At the a mean-field microkinetic model on optB88-vdW//rev-vdW-DF2 (worse than guessing on published processes) level, an ABC thermal ALD cycle for Ru on Ru(0001) (A = Ru(tmm)(CO)3, B = O2, C = CH3OH) (doses: 10 Pa for 2 s then 100 Pa for 10 s then 100 Pa for 10 s, with 5 s purges, tmm: trimethylenemethane) (remark: this model missed its lab check; the model has no sink for the precursor's carbon, so any that stays limits growth; self-limited growth) shows a net areal density of Ru atoms added per cycle at 100 °C of 1.2 atoms/nm², a net areal density of Ru atoms added per cycle at 200 °C of 3.7 atoms/nm² and a net areal density of Ru atoms added per cycle at 300 °C of 3.7 atoms/nm².